DFT results

crystal & symmetry & case & method & remark & result \\
\hline
HfZrSn$_{2}$S$_{8}$ & Pm & -2% biaxial strain parallel to (001) & PET-OMAD-S+D3(BJ) (machine-learned potential) & - & cell volume per atom 20.4 A^3/atom \\
CsCl-type LaHg & Pm-3m & - & MS2 & - & density of states within about 0.2 eV of the Fermi energy 1.438 states/eV per atom; mean Fermi speed 3.196 10⁵ m/s \\
AuCuSn$_{2}$ & P$\bar{3}$m1 & - & PBEsol+SOC & - & density of states within about 0.2 eV of the Fermi energy 0.324 states/eV per atom; mean Fermi speed 11.18 10⁵ m/s \\
orthorhombic SnSe & Pnma & -2.4% biaxial strain parallel to (100) & LDA & without LO-TO splitting & highest optical phonon frequency at Γ 175 1/cm \\
SrCaHf$_{2}$O$_{6}$ & P4/mmm & - & LDA & doubtful & directionally averaged hole effective mass (harmonic mean) 1.206 m_e \\
LaNaTi$_{2}$O$_{6}$ & P4/mmm & - & HSE03 & - & computed bandgap 3.15 eV \\
LiAc$_{4}$HgGe$_{2}$ & R$\bar{3}$m & +3% uniaxial strain parallel to [0001] & PET-MAD-S 1.6 (machine-learned potential) & - & cell volume per atom 30.7 A^3/atom \\
Cd2ZnBr6 & P-3m1 & - & PBE+D3(BJ) & doubtful & directionally averaged hole effective mass (harmonic mean) 1.127 m_e \\
In$_{6}$GaPAs$_{6}$ & R3m & - & PET-OMat-S (machine-learned potential) & - & bulk modulus 50 GPa \\
ScNi$_{6}$AsP$_{3}$ & P$\bar{6}$m2 & -2.4% uniaxial strain parallel to [0001] & PET-OMAD-S (machine-learned potential) & - & cell volume per atom 12.0 A^3/atom \\
PdAg$_{3}$Cu$_{2}$Sn$_{2}$ & Pm & +0.5% biaxial strain parallel to (100) & PBE & - & density of states within about 0.2 eV of the Fermi energy 0.312 states/eV per atom \\
zinc-blende SiGe & F-43m & - & MACE-MPA-0 (machine-learned potential) & - & cell volume per atom 21.7 A^3/atom \\
SbAlP$_{2}$ & R3m & - & PET-OMat-S (machine-learned potential) & - & elastic tensor component C$_{11}$ 90.37 GPa; elastic tensor component C$_{12}$ 34.89 GPa; elastic tensor component C$_{13}$ 9.70 GPa; elastic tensor component C$_{33}$ 31.29 GPa; elastic tensor component C$_{44}$ -8.03 GPa \\
Ni$_{4}$Cu$_{3}$Al$_{7}$ & P3m1 & - & LDA & - & computed bandgap 0.00 eV \\
LiBiCl$_{4}$ & C2/m & - & PBE+D3(BJ) & doubtful & directionally averaged hole effective mass (harmonic mean) 1.587 m_e \\
Ba$_{2}$PdNiF$_{9}$ & P2$_{1}$ & - & PBE+U & - & cell volume per atom 15.4 A^3/atom \\
InGaNAs & R3m & -1% biaxial strain in the (11-20) plane & PET-OMat-S (machine-learned potential) & - & cell volume per atom 19.4 A^3/atom \\
Ga$_{2}$Al$_{2}$PAs$_{3}$ & Cm & - & PBE & - & directionally averaged hole effective mass (harmonic mean) 0.187 m_e \\
MnFe4Pt2Pd3 & Pm & - & PET-OMat-S (machine-learned potential) & without LO-TO splitting & highest optical phonon frequency at Γ 236 1/cm \\
rock-salt TaC & Fm-3m & -2% biaxial strain in the (001) plane & PET-OMat-S (machine-learned potential) & without LO-TO splitting & highest optical phonon frequency at Γ 585 1/cm \\
Ga4TeSeS2 & P3m1 & - & rVV10 & - & cell volume per atom 25.4 A^3/atom \\
Mo$_{4}$S$_{4}$Se$_{3}$Te & P3m1 & - & GFN1-xTB (tight binding) & doubtful: it relaxed to a cell whose proportions differ from the given one's by over 8% & bulk modulus 52 GPa \\
In$_{6}$GaAlN$_{8}$ & P3m1 & - & HSE06@PBE & - & computed lowest direct bandgap 1.304 eV \\
FePtAs & P-62m & - & PBE & - & net magnetization 0.92 μ_B/atom \\